DFT results

Task: estimate the r2SCAN+rVV10 result for the band of the bend of SiH bonded to three Si (2 modes per cell) at the reacting site after the step Si2H6(g) → Si2H5* + H* (at the two atoms of one dimer (bare Si and bare Si)) on Si(001)-2×1 with adsorbed H on all spectator sites (A$_{cell}$ = 2.4 nm²) (remark: not checked against measurements; this method's intensities are noisy on Si and Ge, and weak ones by twofold or more; the product may have lower forms).
Answer: per-cell infrared absorption intensity for light polarized normal to the surface 0.4 km/mol

Q: What does GGA-PBEsol give for the band of the bend of NH bonded to two Si (mixed with the antisymmetric Si-N stretch of NH bonded to two Si; 6 modes per cell) on (10$\bar{1}$0) surface of β-Si$_3$N$_4$ bearing 4.5 NH$_2$ and 4.5 NH per square nanometer (A$_{cell}$ = 1.3 nm²) (remark: not checked against measurements)?
A: The per-cell infrared absorption intensity for light polarized normal to the surface is 2.0 km/mol.

Q: What does GGA-PBEsol give for the band of the Si-O stretch of OH bonded to Ga and Si (mixed with the motion of the slab's own bonds; one mode per cell) at the reacting site after the step O-H* + GaMe3 → O-GaMe2* + CH4 on hydroxylated α-cristobalite SiO$_2$(101) (single silanols, 4.9 OH/nm²) (A$_{cell}$ = 1.6 nm²) (remark: not checked against measurements; the product may have lower forms; rough, from few k-points)?
A: The infrared intensity per cell, sum of the two in-plane polarizations is 200 km/mol.

Task: estimate the r2SCAN+rVV10 result for the band of the O-H stretch of hydrogen-bonded OH bonded to two Al (one mode per cell) at the reacting site before the step O-H* + SiMe3Cl → O-SiMe3* + HCl on hydroxyl-covered (0001) face of alpha-Al$_2$O$_3$ with 15.3 bridged OH groups/nm² (A$_{cell}$ = 1.4 nm²) (remark: not checked against measurements).
Answer: per-cell infrared absorption intensity for light polarized normal to the surface 0.3 km/mol